compound & symmetry & case & functional & remark & result \\
\hline
BaIn2O4 & R-3m & +3.6% shear strain between [1-100] and [11-20] & PET-OMAD-S+D3(BJ) (machine-learned potential) & - & strain-induced change in total energy 1.026 meV/atom; τ 0.561 GPa \\
Hg1 I1 & I4/mmm & -2% biaxial strain parallel to (001) & rev-vdW-DF2 & - & strain-induced change in total energy 2.698 meV/atom; half-trace of the in-plane stress tensor (compression negative) -0.621 GPa \\
Ge1 Pt1 Zr1 & Pnma & +1% biaxial (001) strain at constant perpendicular cell length & PET-OMat-S (machine-learned potential) & - & strain-induced change in total energy 3.853 meV/atom; half-trace of the in-plane stress tensor (compression negative) 3.447 GPa \\
Ca1 Cu1 Ge3 Pd2 Sr1 & P1 & uniaxial [001] strain of +2%, laterally clamped & MACE-MPA-0 (machine-learned potential) & - & strain-induced change in total energy 2.940 meV/atom; stress along the uniaxial loading direction (positive for tension) 2.223 GPa \\
Ge4 Lu3 Sc1 & Cm & -1% biaxial strain parallel to (010) & r²SCAN & - & strain-induced change in total energy 2.680 meV/atom; half-trace of the in-plane stress tensor (compression negative) -2.078 GPa \\
Be1 Se1 Te1 Zn1 & Pmm2 & -2% biaxial strain parallel to (010) & MACE-MPA-0 (machine-learned potential) & - & strain-induced change in total energy 7.192 meV/atom; half-trace of the in-plane stress tensor (compression negative) -2.488 GPa \\
Fe1 Ir2 Mo1 & P4/mmm & [001] axis strained uniaxially by +1.2% & MACE-MPA-0 (machine-learned potential) & - & strain-induced change in total energy 2.548 meV/atom; stress along the uniaxial loading direction (positive for tension) 4.875 GPa \\
Ge2 Pd5 Sr1 & Immm & +2.4% biaxial strain parallel to (001) & PET-OMat-S (machine-learned potential) & - & strain-induced change in total energy 9.963 meV/atom; half-trace of the in-plane stress tensor (compression negative) 3.587 GPa \\
Ag4 Al3 & I4mm & +1.2% biaxial strain parallel to (001) & PET-OMAD-S (machine-learned potential) & - & strain-induced change in total energy 1.719 meV/atom; half-trace of the in-plane stress tensor (compression negative) 1.380 GPa \\
Ge5 Se12 Sn1 & C2 & [100] axis strained uniaxially by +1% & PBEsol & - & strain-induced change in total energy 0.194 meV/atom; stress along the uniaxial loading direction (positive for tension) 0.252 GPa \\
Co6 Sb1 Si1 & P4/mmm & uniaxial [001] strain of -2.25%, laterally clamped & SevenNet-l3i5 (machine-learned potential) & - & strain-induced change in total energy 4.635 meV/atom; stress along the uniaxial loading direction (positive for tension) -5.602 GPa \\
Al5 As7 Ga3 P1 & Pm & [001] axis strained uniaxially by +0.8% & GFN1-xTB (tight binding) & - & strain-induced change in total energy 0.420 meV/atom; stress along the uniaxial loading direction (positive for tension) 0.751 GPa \\
Al2 Ga4 P1 Sb5 & P3m1 & [1$\bar{1}$00] axis strained uniaxially by +1.5% & SevenNet-0 (machine-learned potential) & - & strain-induced change in total energy 0.988 meV/atom; stress along the uniaxial loading direction (positive for tension) 0.742 GPa \\
Ag1 Ga1 Te2 & I$\bar{4}$2d & [110] axis strained uniaxially by -0.5% & PBEsol & - & strain-induced change in total energy 0.134 meV/atom; stress along the uniaxial loading direction (positive for tension) -0.258 GPa \\
MnFe4Al3 & P4/mmm & +1% uniaxial strain along [001] & PBEsol & doubtful & strain-induced change in total energy 0.755 meV/atom \\
As1 Ga3 In1 Sb3 & R3m & [11$\bar{2}$0] axis strained uniaxially by -3% & r²SCAN & - & strain-induced change in total energy 7.603 meV/atom; stress along the uniaxial loading direction (positive for tension) -2.834 GPa \\
Bi1 Pb1 Rb1 & P6$_{3}$mc & +3% biaxial (11$\bar{2}$0) strain at constant perpendicular cell length & PET-OMAD-S (machine-learned potential) & - & strain-induced change in total energy 7.507 meV/atom; half-trace of the in-plane stress tensor (compression negative) 0.950 GPa \\
As1 Hg1 Sb1 Sr2 & Cmc2$_{1}$ & +0.5% biaxial strain parallel to (001) & r²SCAN & - & strain-induced change in total energy 0.372 meV/atom; half-trace of the in-plane stress tensor (compression negative) 0.421 GPa \\
La1 O4 W1 & C2/c & +1% biaxial strain parallel to (010) & SevenNet-0 (machine-learned potential) & - & strain-induced change in total energy 1.759 meV/atom; half-trace of the in-plane stress tensor (compression negative) 1.958 GPa \\
Ca3 Ge1 O1 & Imma & [010] axis strained uniaxially by +0.75% & r²SCAN & - & strain-induced change in total energy 0.434 meV/atom; stress along the uniaxial loading direction (positive for tension) 0.888 GPa \\
stannite Cu2CdSnS4 & I-42m & +1% uniaxial strain along [100], other dimensions held & MACE-MPA-0+D3(BJ) (machine-learned potential) & - & strain-induced change in total energy 0.569 meV/atom; stress along the uniaxial loading direction (positive for tension) 0.870 GPa \\
Al3 Ti4 & P6/mmm & uniaxial [11$\bar{2}$0] strain of +2%, laterally clamped & EAM (force field) & doubtful: it relaxed to a cell whose proportions differ from the given one's by over 8% & strain-induced change in total energy 3.888 meV/atom; stress along the uniaxial loading direction (positive for tension) 3.660 GPa \\
anti-CdCl2-type Cs$_{2}$O & - & +3% biaxial strain parallel to (0001) & PBEsol & - & strain-induced change in total energy 4.556 meV/atom; half-trace of the in-plane stress tensor (compression negative) 0.727 GPa \\
hexagonal SrNiO$_{3}$ & P6$_{3}$/mmc & +2.4% biaxial (11$\bar{2}$0) strain at constant perpendicular cell length & r2SCAN+SOC & - & strain-induced change in total energy 11.23 meV/atom; half-trace of the in-plane stress tensor (compression negative) 5.972 GPa \\
Ti3Pd5 & P4/mmm & +1.2% uniaxial strain along [100] & PET-OMat-S (machine-learned potential) & - & strain-induced change in total energy 0.087 meV/atom; stress along the uniaxial loading direction (positive for tension) 0.151 GPa \\
Sn5STe4 & R3m & +3% biaxial strain in the (11-20) plane & PBEsol & - & strain-induced change in total energy 10.77 meV/atom; half-trace of the in-plane stress tensor (compression negative) 1.888 GPa \\
Au1 Cu1 Sn8 & C222 & +1.6% biaxial (010) strain at constant perpendicular cell length & PBEsol & - & strain-induced change in total energy 4.538 meV/atom; half-trace of the in-plane stress tensor (compression negative) 2.106 GPa \\
B3 In1 N2 P2 & Pmm2 & -3% biaxial strain parallel to (010) & r2SCAN+rVV10 & - & strain-induced change in total energy 52.20 meV/atom; half-trace of the in-plane stress tensor (compression negative) -20.96 GPa \\
Hg4 Se1 Te4 Zn1 & I$\bar{4}$m2 & +2% biaxial (001) strain at constant perpendicular cell length & r²SCAN & - & strain-induced change in total energy 7.087 meV/atom; half-trace of the in-plane stress tensor (compression negative) 1.683 GPa \\
CdSnP$_{2}$ chalcopyrite & - & -1% biaxial strain parallel to (100) & PET-OMat-S (machine-learned potential) & - & strain-induced change in total energy 1.236 meV/atom; half-trace of the in-plane stress tensor (compression negative) -0.788 GPa \\
Cd1 O3 Si1 & P2$_{1}$/c & [010] axis strained uniaxially by -2% & PBEsol & - & strain-induced change in total energy 2.604 meV/atom; stress along the uniaxial loading direction (positive for tension) -3.263 GPa \\
In4 Pb1 Pd6 Sn1 & C2/m & -0.5% biaxial strain parallel to (100) & PET-OMat-S (machine-learned potential) & - & strain-induced change in total energy 0.316 meV/atom; half-trace of the in-plane stress tensor (compression negative) -0.534 GPa \\